Simulation summary

Formula  Symmetry  Case  Method  Remark  Result
hexagonal Gd2OSeF2  P6_3/m, #176  -  DFT (r2SCAN)  without LO-TO splitting  highest optical phonon frequency at Γ 529 cm-1
alpha-VO(TeO3)  -  -  hybrid DFT (HSE06)  -  optical permittivity ε_opt 4.92; RI 2.22; Δn 0.155; reflectance in the transparent region below the gap 0.143; electronic part of the polarisability (α_el) 10.4 Å³ per formula unit
rhombohedral BaNi2(PO4)2  R-3, #148  -  PBEsol+U  without LO-TO splitting  highest optical phonon frequency at Γ 1138 cm-1
K3Nb(O2)4  I-42m  electrons  r2SCAN+SOC  -  S (900 K, doping 1e+18 cm⁻³) -748 μV/K; S (900 K, doping 1e+19 cm⁻³) -550 μV/K; S (900 K, doping 1e+20 cm⁻³) -352 μV/K; S (900 K, doping 1e+21 cm⁻³) -153 μV/K
orthorhombic CaNiGe2  Cmcm, #63  -  DFT (r2SCAN)  -  1D u_rms(Ca) at 0 K 0.052 Å; 1D u_rms(Ni) at 0 K 0.044 Å; 1D u_rms(Ge) at 0 K 0.043 Å
tetragonal Ag2GaAlTe4  I-4, #82  -  r2SCAN+rVV10 and r2SCAN  -  stiffness coefficient c11 65.7 GPa; stiffness coefficient c12 41.5 GPa; stiffness coefficient c13 43.1 GPa; stiffness coefficient c33 61.0 GPa; stiffness coefficient c44 23.1 GPa; stiffness coefficient c66 23.8 GPa
tetragonal PrPt3B  P4mm, #99  -  hybrid DFT (HSE06)  -  undoped conductivity σ divided by scattering time τ at room temperature 340 ×10¹⁸ per Ω m s; undoped conductivity σ divided by scattering time τ at 600 K 340 ×10¹⁸ per Ω m s; undoped conductivity σ divided by scattering time τ at 900 K 340 ×10¹⁸ per Ω m s
trigonal AlSiP  P3m1, #156  -  r2SCAN+SOC  -  intrinsic carrier concentration at 600 K 3.8e+14 cm^-3; intrinsic carrier concentration at 900 K 4.7e+16 cm^-3
rhombohedral CaNi3(CO3)4  R32, #155  at 600 kelvin  r2SCAN+U  -  lattice thermal conductivity κ_L in the a direction 1.7 W/(m·K); b-axis lattice thermal conductivity 1.7 W/(m·K); κ_L along c 1.8 W/(m·K)
tetragonal Ba2CuScO4  P4/mmm, #123  conduction electrons  HSE06+SOC  -  S (900 K, doping 1e+18 cm⁻³) -746 μV/K; S (900 K, doping 1e+19 cm⁻³) -548 μV/K; S (900 K, doping 1e+20 cm⁻³) -351 μV/K; S (900 K, doping 1e+21 cm⁻³) -163 μV/K
trigonal ZnNiSnF6  P312, #149  -  r2SCAN+U  without LO-TO splitting  highest optical phonon frequency at Γ 443 cm-1
BeZnSi2P4  I-4  -  DFT (r2SCAN)  -  maximum polar-mode LO frequency ω_LO 575 cm-1
hexagonal Cs3Al2F9  P6_3/mmc, #194  -  DFT (r2SCAN)  -  electron polaron coupling constant α 5.04; electron polaron stabilization energy 162 meV; m*_pol (electron) 1.9 m_e; effective longitudinal optical phonon frequency 30 meV
K6CoSe4  P63mc  at 300 K  r2SCAN+rVV10  -  heat-carrier mean free path (median) 18 nm; median group velocity of heat-carrying phonons 1.7 km/s; median phonon scattering time for heat-carrying modes 10 ps
rhombohedral BaMg(CO3)2  R-3c, #167  -  DFT (r2SCAN)  -  1D u_rms(Ba) at 298 K 0.104 Å; 1D u_rms(Mg) at 298 K 0.090 Å; 1D u_rms(C) at 298 K 0.094 Å; 1D u_rms(O) at 298 K 0.138 Å
orthorhombic AgAlTeSe  I2_12_12_1, #24  at 300 kelvin  r2SCAN+rVV10  -  heat-carrier mean free path (median) 5.7 nm; median group velocity of heat-carrying phonons 1.3 km/s; median phonon scattering time for heat-carrying modes 4.9 ps
orthorhombic Ca3Te2Se  Immm, #71  -  r2SCAN+rVV10  -  1D u_rms(Ca) at 0 K 0.054 Å; 1D u_rms(Te) at 0 K 0.039 Å; 1D u_rms(Se) at 0 K 0.045 Å
monoclinic AgBO2  C2/c, #15  -  r2SCAN+rVV10  without LO-TO splitting  highest optical phonon frequency at Γ 1240 cm-1
triclinic SrGa2(P2O7)2  P-1, #2  -  DFT (r2SCAN)  -  1D u_rms(Sr) at 298 K 0.113 Å; 1D u_rms(Ga) at 298 K 0.068 Å; 1D u_rms(P) at 298 K 0.065 Å; 1D u_rms(O) at 298 K 0.089 Å
tetragonal Gd2O2Te  I4/mmm, #139  -  DFT (r2SCAN)  -  magnetization M 0.00 μB per atom
orthorhombic C3H4AgN3  Pna2_1, #33  valence-band holes  HSE06+SOC  -  S (600 K, doping 1e+18 cm⁻³) 767 μV/K; S (600 K, doping 1e+19 cm⁻³) 568 μV/K; S (600 K, doping 1e+20 cm⁻³) 369 μV/K; S (600 K, doping 1e+21 cm⁻³) 168 μV/K
triclinic RbPt(SO4)2  P-1, #2  at 300 kelvin  DFT (r2SCAN)  -  100 × F_cubic/F_harmonic at classical thermal displacements 14; percentage contribution of four-phonon processes to the scattering of heat-carrying phonons 18; percentage contribution of tunneling to thermal conductivity 11
quartz-type GeO2  -  -  DFT (r2SCAN)  -  largest linear electro-optic coefficient 0.99 pm/V; largest product of the cubed refractive index and the Pockels coefficient 4.93 pm/V; maximum electro-optic figure of merit n³r/ε (ε along the field) 0.84 pm/V
ZnIn2TeS3  P1  -  r2SCAN and r2SCAN+rVV10  signs depend on the cell's orientation  Pockels coefficient r62 -1.25 pm/V; Pockels coefficient r21 -1.11 pm/V; Pockels coefficient r32 -1.02 pm/V; Pockels coefficient r61 -0.65 pm/V; Pockels coefficient r23 -0.50 pm/V; Pockels coefficient r13 -0.44 pm/V